DFT results

* PtSSe (Se-Pt-S from the bottom) on SnS2 at an upper-layer sliding of 5/6 of the long cell diagonal from AbC CaB stacking, sites lettered from the bottom, anions in capitals, strained to a common lattice, AbC AbC is at 1/3: r²SCAN+rVV10 (remark: not checked against measurements) energy relative to AbC AbC stacking 45.45 meV per unit cell, interlayer spacing between the facing atomic planes 3.516 Å, electrostatic potential step (vacuum above minus below) -769.6 mV
* bilayer of HfSSe (Se-Hf-S from the bottom) on HfSSe (S-Hf-Se from the bottom) in AbC BcA stacking, sites lettered from the bottom, anions in capitals: LDA (remark: not checked against measurements) energy relative to AbC AbC stacking 42.55 meV per unit cell, interlayer spacing between the facing atomic planes 3.081 Å, interlayer shear mode of rigid layers 8.9 cm-1, interlayer breathing mode of rigid layers 29.1 cm-1
* HfSSe (Se-Hf-S from the bottom) on SnS2 at an upper-layer sliding of 5/12 of the long cell diagonal from AbC CaB stacking, sites lettered from the bottom, anions in capitals, strained to a common lattice, AbC AbC is at 1/3: r²SCAN+rVV10 (remark: not checked against measurements) energy relative to AbC AbC stacking 10.50 meV per unit cell, interlayer spacing between the facing atomic planes 3.157 Å, electrostatic potential step (vacuum above minus below) 51.9 mV